Calculated properties

DFT-r2SCAN run on Nb2Ni7 [C2/m] finished: shear modulus = 91.8 GPa, Young's modulus = 244 GPa, Poisson ratio = 0.33, density = 9.27 g/cm³, hydrostatic bulk modulus = 236 GPa, universal anisotropy index = 1.8
DFT-r2SCAN run on Yb3Pd4Ge4 [Immm] finished: mean Bader basin volume (Yb) = 15.5 Å³, mean Bader basin volume (Pd) = 19.7 Å³, mean Bader basin volume (Ge) = 19.7 Å³
DFT-r2SCAN run on BaCaSc2F10 [I4/mmm] finished: quadrupole coupling size (Ca) = 0.361 MHz, highest NQR line (Ca) = 0.077 MHz, field gradient Vzz (Sc) = -3.03 ×10²¹ V/m², field gradient's asymmetry (Sc) = 0.63, quadrupole coupling size (Sc) = 16.1 MHz, highest NQR line (Sc) = 3.31 MHz
DFT-r2SCAN run on Ca3PtGa3 [C2/m] finished: volume = 23.7 Å³/atom